Computed values

| crystal | case | theory | a [Å] | mean dopant–neighbour distance over the 6 closest atoms [Å] | volume change per atom [%] |
|---|---|---|---|---|---|
| rock salt zinc oxide | niobium-on-zinc substitution (NbZn), 1 out of 16 | DFT (r2SCAN) | 4.310 | 2.190 | 3.025 |